First-principles data

| Formula | Space group | Case | Theory | Remark | Result |
|---|---|---|---|---|---|
| Ge3Si | P3m1 | Bi substituting for Si (site 1 of 4), 1 in 12 | HSE06 hybrid DFT | - | calculated gap between filled and empty levels 0.000 eV; largest spin moment on one atom 0.063 μB |
| Ti4MnSe8 | F-43m | (0 0 1) surface plane, t_film = 15.5 Å | DFT (PBEsol) | - | density of states within about 0.2 eV of the Fermi level 0.603 states/eV per atom; spin polarisation near the Fermi level 9.54 %; largest spin moment on one atom 4.037 μB |
| La2Ni3CuAs4 | P-4m2 | - | r2SCAN meta-GGA | - | density of states within about 0.4 eV of the Fermi level 0.375 states/eV per atom |
| chalcopyrite CdSiAs2 | - | Tl-on-Cd substitution, 1 of 8 replaced | HSE06 hybrid DFT | doubtful: it includes the strain energy of another functional's geometry | substitution energy 1.51 eV |
| Sr2CoVO6 | Fm-3m | - | WC | - | volume 10.8 Å³/atom |
| BaFeTeO6 | P312 | (11-20) surface, 7.6 Å film | HSE06 hybrid DFT | - | magnetic moment 0.44 μB/atom |
| V2Ru | I4/mmm | - | r2SCAN meta-GGA | - | lattice constant a 2.960 Å; lattice constant c 9.033 Å |
| Ti3Fe2Ru4Si3 | Imm2 | - | rev-vdW-DF2 | - | calculated band gap 0.18 eV |
| KYRuH6 | F-43m | Rb substituting for K, 1 in 8 | DFT (PBEsol) | - | calculated widest gap near the Fermi level 2.105 eV; calculated gap between filled and empty levels 2.105 eV |
| ordered AlP0.5As0.5 | P3m1 | Si-on-Al substitution (site 5 of 8), 1 of 32 replaced | r2SCAN meta-GGA | doubtful: the moment doesn't fit the electron count, so bands are partly filled on this k-mesh | net spin moment of the cell 0.770 μB; largest spin moment on one atom 0.119 μB |
| Ba2MgF6 | I4/mmm | - | optPBE-vdW | - | calculated band gap 7.18 eV |
| TaW3S2Se6 | P-6m2 | Sb substituting for Se (site 1 of 3), 1 in 18 | r2SCAN+D3(BJ) | - | density of states within about 0.4 eV of the Fermi level 0.198 states/eV per atom |
| Fe5Ga | C2/m | Zn-on-Ga substitution, 1 of 4 replaced | r2SCAN meta-GGA | - | lattice constant a 3.992 Å; lattice constant b 11.94 Å; lattice constant c 3.035 Å; mean distance from the doped site to its 14 nearest neighbours 2.673 Å; change in volume per atom -0.387 % |
| Ca2HgI4 | R-3m | ultrathin sheet, 2 monolayers | SCAN+rVV10 | - | calculated band gap 3.73 eV |
| orthorhombic CaZrO3 | Pnma | (0 0 1) surface plane, t_film = 11.1 Å | HSE06 hybrid DFT | - | calculated smallest direct gap 5.442 eV |
| Y2HfN3 | I4/mmm | neutral Hf antisite on the Y site, cell size N_atoms = 30 | r2SCAN meta-GGA | - | density of states within about 0.4 eV of the Fermi level 0.192 states/eV per atom |